AuInGeSe2S2 (space group C2), 1 + 1 superlattice by DFT-HSE06 → calculated band gap 1.61 eV
Nb2SiC (space group P63/mmc) by DFT-PBEsol → density of states N(E) averaged over approximately EF ± 0.4 eV 0.383 states/eV per atom
Fe4CoIr7 (space group Cmmm) by DFT-PBEsol (remark: not the ground state) → magnetization M 0.63 Bohr magnetons per atom
LiIn2AsS2 (space group I-4m2) by DFT (LDA) → calculated band gap 0.65 eV
VMoC2 (space group P3m1), 2 + 2 superlattice by PET-OMat-S (machine-learned potential) → Hill shear modulus 183.8 GPa, VRH Young's modulus 463.7 GPa, maximum phonon frequency at Γ (simulation cell) 723.3 cm-1, Poisson's ratio νH in the Hill approximation 0.262, isotropic aggregate VP 8.904 km s⁻¹, polycrystalline transverse sound velocity 5.059 km s⁻¹
titanium dioxide-II (space group Pbcn) by DFT-HSE06 → optical absorption threshold at 10 per micron 4.405 eV, power reflection coefficient at 589 nm 18.46 %, index of refraction at 589 nm 2.506, extinction coefficient k at 589 nm 0.000, index of refraction at 193 nm 1.994, extinction coefficient k at 193 nm 1.925 [experimental value: TiO2 (orthorhombic): refractive index 2.586 (293 K)]
CsAg2IBrCl (space group Amm2), 1 + 1 superlattice by DFT-HSE06 → calculated band gap 3.32 eV
Ni4BC (space group P-3m1), 2 + 2 superlattice by DFT-r2SCAN → crystal density 7.814 g/cm^3, mean distance to the closest neighbouring atom 1.958 Å, a-axis lattice constant 2.641 Å, c lattice constant 18.13 Å, average distance between B and its 6 nearest neighbours 1.995 Å, average distance between C and its 6 nearest neighbours 1.923 Å
Ti3Pt (space group Pm-3m) by DFT-HSE06 → calculated band gap 0.00 eV [experimental value: Ti3Pt (A15, Pm-3n): band gap 0 eV (a metal, no gap)]
In2Se (indium(I) selenide) (space group R-3m) by HISS → density of states N(E) averaged over approximately EF ± 0.4 eV 0.266 states/eV per atom
CdCoNiIn (space group F-43m) by PET-OMat-S (machine-learned potential) (remark: not the ground state) → Poisson's ratio νH in the Hill approximation 0.350
La2Co2Si3Ge3 (space group Pmn21), 2 + 2 superlattice by PET-OMat-S (machine-learned potential) → Hill shear modulus 57.86 GPa, VRH Young's modulus 145.8 GPa, Poisson's ratio νH in the Hill approximation 0.260, isotropic aggregate VP 5.249 km s⁻¹, polycrystalline transverse sound velocity 2.990 km s⁻¹, Debye temperature (elastic) 378.2 K
Sn4SSeTe2 (space group R-3m) by DFT-PBEsol → ΔEf -0.36 eV/atom
Zr8Cu2AsP (space group P422), 1 + 1 superlattice by MS-B86bl → calculated band gap 0.00 eV
KNaCd2Sb2 (space group P-3m1) by BEEF-vdW → density of states N(E) averaged over approximately EF ± 0.4 eV 0.125 states/eV per atom
Ti2In2N (space group R-3m) by PET-OMat-S (machine-learned potential) → Hill shear modulus 50.06 GPa, VRH Young's modulus 128.8 GPa, C11 169.1 GPa, C12 49.11 GPa, C13 64.40 GPa, C33 222.4 GPa
TaMoCr2C2 (space group Pm) by r2SCAN+rVV10 → average volume per atom 11.4 Å^3/atom
Mn2CoGa (space group F-43m) by DFT-PBEsol (remark: doubtful: two programs disagree under PBEsol) → index of refraction at 589 nm 4.317, extinction coefficient k at 589 nm 4.129, extinction coefficient k at 193 nm 1.698
Nb6CoRh (space group P-4m2), 2 + 2 superlattice by SevenNet-0 (machine-learned potential) → ΔEf -0.14 eV/atom
SrNiSn (space group C2/m) by DFT-r2SCAN (remark: doubtful) → crystal density 5.830 g/cm^3, mean distance to the closest neighbouring atom 2.642 Å, a-axis lattice constant 12.30 Å, conventional unit-cell parameter β 101.3 degrees
Ti2CuZn3 (space group R-3m) by DFT-r2SCAN → crystal density 6.838 g/cm^3, mean distance to the closest neighbouring atom 2.614 Å, a-axis lattice constant 4.977 Å, c lattice constant 12.07 Å, average distance between Cu and its 6 nearest neighbours 2.472 Å
Ba2ZrPbO6 (space group C2/m) by DFT-PBEsol (remark: doubtful) → reciprocal of the direction-averaged inverse hole effective mass 1.768 mₑ
KRbBr2F2 (space group Cmmm), 1 + 1 superlattice by DFT-r2SCAN → electron effective mass m* 1.28 mₑ
MgZn3Hg2TeSSe4 (space group Cm), 1 + 1 superlattice by revTPSS (remark: doubtful: it includes the strain energy of another functional's geometry) → ΔEf -0.51 eV/atom
BaSr2TeSeS (space group P1), 2 + 2 superlattice by DFT-HSE06 → ΔEf -2.15 eV/atom
rutile germanium dioxide (space group P42/mnm) by DFT-HSE06 → optical absorption threshold at 10 per micron 6.255 eV, power reflection coefficient at 589 nm 9.305 %, index of refraction at 589 nm 1.878, extinction coefficient k at 589 nm 0.000, index of refraction at 193 nm 2.110, extinction coefficient k at 193 nm 0.174 [experimental value: refractive index 2.05 (tetragonal, rutile)]
HfZrNi2Au2Al2 (space group P3m1), 1 + 1 superlattice by DFT-PBEsol → ΔEf -0.63 eV/atom
Zr4TaWAu2 (space group Pmma), 2 + 2 superlattice by DFT-r2SCAN → ΔEf -0.27 eV/atom
Zr4C (space group Pm-3m) by SCAN (remark: doubtful: it includes the strain energy of another functional's geometry) → ΔEf -0.34 eV/atom
VCo2Si3 (space group R3m) by mBEEF (remark: doubtful: it includes the strain energy of another functional's geometry) → ΔEf -0.40 eV/atom
Zn2C3 (space group C2/m) by DFT (LDA) → electron effective mass m* 0.85 mₑ
Ba2CuAgSb2 (space group P-6m2), 1 + 1 superlattice by DFT-HSE06 → ΔEf -0.89 eV/atom